Computed values

| Crystal | Symmetry | Case | Theory | Remark | Result |
|---|---|---|---|---|---|
| SrCuO6I | P312 | uniaxial strain ∥ [1-100]: +1.5%, transverse dimensions constant | optB88-vdW+U | - | maximum site-projected spin moment 0.892 μ_B |
| SrCaO4 (strontium calcium oxide) | C2 | (001) plane strained biaxially by +1.5% | r2SCAN-L | - | calculated energy band gap 3.02 eV |
| Mg2Zn3S5 (magnesium zinc sulfide) | Imm2 | - | PET-OMAD-S+D3(BJ) (machine-learned potential) | - | mean atomic volume 19.9 Å^3/atom |
| SrAg2S2 (strontium silver sulfide) | P-3m1 | - | DFT (PBEsol) | - | Debye temperature from elastic constants 259.9 K |
| Nb5Ni intermetallic | Cmmm | (001) plane strained biaxially by -1% | MACE-MPA-0 (machine-learned potential) | without LO-TO splitting | highest-frequency Γ mode without LO–TO splitting 211 cm-1 |
| Nb8Cu | I4/mmm | - | r2SCAN meta-GGA | without LO-TO splitting | highest-frequency Γ mode without LO–TO splitting 212 cm-1 |
| In3Ga3Sb2AsP3 | Cm | - | r2SCAN+D3(BJ)-ATM | - | hole effective mass mh* harmonically averaged over directions 0.139 mₑ; energy of mixing ΔE_mix (reference states: In3Ga3Sb2P4 and In3Ga3Sb2As4, both in space group Cm) 0.930 meV per atom |
| 1T-Gd2CCl2 | - | - | r2SCAN+D3(BJ) | without LO-TO splitting | highest-frequency Γ mode without LO–TO splitting 509 cm-1 |
| chalcopyrite silver thioaluminate | I-42d | - | DFT (PBEsol) | - | bulk modulus 75 GPa |
| Ir5CuAl4 | P4/mmm | - | HSE06 hybrid DFT | - | calculated energy band gap 0.00 eV |
| La4Pt2Cu3Ag3 | Fmm2 | - | rev-vdW-DF2 | - | density of states within about 0.4 eV of the Fermi energy 0.653 states/eV per atom |
| GaAlN2 (gallium aluminum nitride) | R3m | uniaxial strain ε = +0.5% along [11-20] | PET-OMat-S (machine-learned potential) | - | mean atomic volume 11.2 Å^3/atom |
| LiZnP (lithium zinc phosphide) | Cmc2_1 | - | HSE06 hybrid DFT | - | highest zone-center phonon frequency of the computed cell 361.8 cm-1 |
| TiSb2O6F2 | P-3 | - | HSE06+D3 | - | calculated lowest direct band-gap energy E_dir 4.636 eV |
| ScTaB2 (scandium tantalum boride) | Amm2 | - | DFT (PBEsol) | - | bulk modulus 200 GPa |
| CdMg2S2Se | R3m | at 8 GPa | HSE06 hybrid DFT | without LO-TO splitting | highest-frequency Γ mode without LO–TO splitting 395 cm-1 |